* trigonal Mg$_2$BeAsBr$_3$ [P-3m1], interstitial H: r²SCAN+rVV10, against HSE06's band edges position of the defect's donor level below E$_{CBM}$ 1.63 eV, E$_A$ − E$_V$ 0.52 eV, distance of the deepest charge transition level from the closer band edge 0.52 eV, formation energy of H_i⁺ at the VBM 1.75 eV
* Co4Ni16OsPt19 [I4/m]: r2SCAN meta-GGA ρ$_{calc}$ 16.00 g/cm³, decomposition energy (negative if stable) 23 meV/atom, atomization energy per atom 5.34 eV atom⁻¹, density of states at the Fermi level 0.89 per eV per atom
* InAlO3 [P63/mmc]: HSE06 hybrid DFT calculated direct gap E$_g$^dir 4.44 eV, calculated band-gap energy (incl. SOC) 4.11 eV, ρ$_{calc}$ 5.83 g/cm³, decomposition energy (negative if stable) 36 meV/atom
* ZnGaGeN3 [Cc]: r²SCAN+rVV10 enthalpy of formation -0.49 eV atom⁻¹
* cubic Co$_2$AlGe [Fm-3m], neutral Co monovacancy: r2SCAN meta-GGA total magnetic moment change ΔM upon vacancy formation -2.02 Bohr magnetons
* hexagonal Al$_2$Mo$_3$N$_6$ [P6$_3$/mcm]: r2SCAN meta-GGA total magnetic moment per atom 0.00 μB per atom
* Mn2RuAg [I4/mmm]: r2SCAN meta-GGA total magnetic moment per atom 0.00 μB per atom
* trigonal AgPt$_2$Se$_3$ [P-3m1]: HSE06 hybrid DFT calculated direct gap E$_g$^dir 0.67 eV